LAK ΔSCF on r²SCAN geometries predicts that a Zn atom (with a share of the trapped electrons; neighbours O at 2.03, 2.13 and 2.15 Å; nearest metal Ga at 2.51 Å; 1.64 Å from the defect) at an O vacancy holding one H (charge -1; as H on metal; the missing O was bonded to 1 Ga and 2 Zn; nearest metals Zn at 1.6 Å, Ga at 1.7 Å, Zn at 2.1 Å, Zn at 2.8 Å and Zn at 3.7 Å) in amorphous InGaZnO4 of low density (5.24 g/cm³) (remark: not checked against measurements; a learned potential made the glass; it may ionize in a larger cell; metals trap two of the electrons, and in HSE06 such forms are almost never as stable as charge +1; without the cell's charged background, about 0.2 eV higher per unit of positive charge) has a core-level Zn 2p binding-energy shift (relative to its element's mean in the defect-free film) of -0.06 eV.
r²SCAN ΔSCF predicts that a Zn atom (neighbours O at 1.90, 1.96, 2.01 and 2.10 Å; nearest metal Ga at 2.95 Å; 2.63 Å from the defect) at interstitial H (charge +1; as a hydroxyl; nearest metals Zn at 2.4 Å, Zn at 2.6 Å, Zn at 2.6 Å, Zn at 3.0 Å and Ga at 3.0 Å) in Ga-Zn-O in the amorphous phase (Ga:Zn at. ratio 1:5) (remark: not checked against measurements; a learned potential made the glass; without the cell's charged background, about 0.2 eV higher per unit of positive charge) has a core-level Zn 2p binding-energy shift (relative to its element's mean in the defect-free film) of 0.07 eV.